Simulation summary

- Pt2GeSi2 in I4/mmm: MACE-MPA-0 (machine-learned potential) (remark: doubtful: it relaxed to a cell whose proportions differ from the given one's by over 8%) elastic constant C11 135.3 GPa, elastic constant C12 115.4 GPa, elastic constant C13 119.4 GPa, elastic constant C33 188.8 GPa, elastic constant C44 17.53 GPa
- NiSi2 in Fm-3m: PBE density of states within about 0.2 eV of the Fermi level 0.305 states/eV per atom, mean Fermi velocity 6.850 10⁵ m/s